## ordered Sn0.75Ge0.25 (P-4m2), 300 K
r2SCAN results
remark: metallic, and in good metals electrons carry most of the heat; the lattice part leaves out scattering by electrons, so may be too high
electron thermal conductivity at room temperature via the Wiedemann–Franz relation (PBEsol including spin–orbit interaction): 32 W/m-K
phonon thermal conductivity (κ_ph): 18 W/m-K
lattice thermal conductivity κ_pure of isotopically pure material: 19 W/m-K
lattice contribution to the thermal conductivity with 100 nm grains: 6.7 W/m-K
phonon thermal diffusivity: 15 mm²/s
volumetric specific heat at constant volume: 1.24 MJ/(m³ K)
anharmonic phonon linewidth as a percentage of phonon frequency (weighted by heat capacity): 0.64

## Zr3O (R-3c), at 300 K
r2SCAN results
remark: metallic, and in good metals electrons carry most of the heat; the lattice part leaves out scattering by electrons, so may be too high
κ_e (Wiedemann–Franz, 300 K): 13 W/m-K
phononic part of the thermal conductivity for heat flow along the crystallographic a axis: 15 W/m-K
κ_L along b: 15 W/m-K
κ_L,c: 18 W/m-K

## Ti2CN (P4/mmm), 300 K
r2SCAN results
remark: metallic, and in good metals electrons carry most of the heat; the lattice part leaves out scattering by electrons, so may be too high
κ_e (Wiedemann–Franz, 300 K): 48 W/m-K
phonon thermal conductivity (κ_ph): 36 W/m-K
lattice thermal conductivity κ_pure of isotopically pure material: 39 W/m-K
lattice contribution to the thermal conductivity with 100 nm grains: 21 W/m-K
phonon thermal diffusivity: 12 mm²/s
volumetric specific heat at constant volume: 2.99 MJ/(m³ K)
anharmonic phonon linewidth as a percentage of phonon frequency (weighted by heat capacity): 0.77

## delta′-dititanium nitride, 300 K
r2SCAN results
remark: metallic, and in good metals electrons carry most of the heat; the lattice part leaves out scattering by electrons, so may be too high
κ_e (Wiedemann–Franz, 300 K): 19 W/m-K
phonon thermal conductivity (κ_ph): 47 W/m-K
lattice thermal conductivity κ_pure of isotopically pure material: 51 W/m-K
lattice contribution to the thermal conductivity with 100 nm grains: 22 W/m-K
phonon thermal diffusivity: 19 mm²/s
volumetric specific heat at constant volume: 2.52 MJ/(m³ K)
anharmonic phonon linewidth as a percentage of phonon frequency (weighted by heat capacity): 0.40

## Cu3Al (Pmmn), at 300 K
r2SCAN results
remark: metallic, and in good metals electrons carry most of the heat; the lattice part leaves out scattering by electrons, so may be too high
κ_e (Wiedemann–Franz, 300 K): 170 W/m-K
phononic part of the thermal conductivity for heat flow along the crystallographic a axis: 7.1 W/m-K
κ_L along b: 7.4 W/m-K
κ_L,c: 6.4 W/m-K

## W-Al compound WAl5 (P6_322), 300 K
r2SCAN results
remark: metallic, and in good metals electrons carry most of the heat; the lattice part leaves out scattering by electrons, so may be too high
κ_e (Wiedemann–Franz, 300 K): 68 W/m-K
phonon thermal conductivity (κ_ph): 9.8 W/m-K
lattice thermal conductivity κ_pure of isotopically pure material: 9.8 W/m-K
lattice contribution to the thermal conductivity with 100 nm grains: 6.3 W/m-K
phonon thermal diffusivity: 4.1 mm²/s
volumetric specific heat at constant volume: 2.39 MJ/(m³ K)
anharmonic phonon linewidth as a percentage of phonon frequency (weighted by heat capacity): 0.90

## NiPt3Si4 (nickel platinum silicide) (P2_1/m), 300 K
r2SCAN results
remark: metallic, and in good metals electrons carry most of the heat; the lattice part leaves out scattering by electrons, so may be too high
κ_e (Wiedemann–Franz, 300 K): 32 W/m-K
phonon thermal conductivity (κ_ph): 4.3 W/m-K
lattice thermal conductivity κ_pure of isotopically pure material: 4.4 W/m-K
lattice contribution to the thermal conductivity with 100 nm grains: 3.0 W/m-K
phonon thermal diffusivity: 1.7 mm²/s
volumetric specific heat at constant volume: 2.60 MJ/(m³ K)
anharmonic phonon linewidth as a percentage of phonon frequency (weighted by heat capacity): 1.9

## hexagonal molybdenum phosphide, 300 K
r2SCAN results
remark: metallic, and in good metals electrons carry most of the heat; the lattice part leaves out scattering by electrons, so may be too high
κ_e (Wiedemann–Franz, 300 K): 66 W/m-K
phononic part of the thermal conductivity for heat flow along the crystallographic a axis: 39 W/m-K
κ_L along b: 39 W/m-K
κ_L,c: 67 W/m-K